Computed values

In2SnGeSe2 (R3m) was studied in r²SCAN+rVV10, where its formation energy equals -0.4 eV/atom.

Within optB86b-vdW, NaOs2O2Br6 (Immm) is found to have a formation energy of -0.7 eV/atom.

Within vdW-DF-cx, HP3-silicon(IV) sulfide is found to have a formation energy of -0.7 eV/atom. When SiS2 (Ibam) is measured, the formation enthalpy is -250.6 kJ/mol (298 K).

Rb6Ca5In4Cl20 (P1, triclinic) was studied in r²SCAN+rVV10, where its formation energy equals -2.2 eV/atom.

Sn2SiS4 (P2/c, monoclinic) was studied in r²SCAN+rVV10, where its formation energy equals -0.6 eV/atom.

silver antimony disulfide (AgSbS2) (C2/c, monoclinic) was studied in r2SCAN meta-GGA, where its formation energy equals -0.2 eV/atom. Measurements on AgSbS2 (phase not stated) find a formation enthalpy of -103 kJ/mol (298 K, EMF).

Within r²SCAN+U, RaBaNi2O6 (P63/mmc, hexagonal) is found to have a formation energy of -1.7 eV/atom.

CsBiO2 (P-3m1, trigonal) was studied in r2SCAN meta-GGA, where its formation energy equals -1.4 eV/atom.

Within r2SCAN meta-GGA, Cs2OsWO8 (I-42m, tetragonal) is found to have a formation energy of -1.8 eV/atom.

TlP2ON3 (Ima2) was studied in r2SCAN meta-GGA, where its formation energy equals -0.8 eV/atom.

Cs4ZnGe3Cl12 (R3m, rhombohedral) was studied in r²SCAN+rVV10, where its formation energy equals -1.6 eV/atom.

HfTaTl5Te (P4/nmm, tetragonal) was studied in r²SCAN+rVV10, where its formation energy equals -0.2 eV/atom.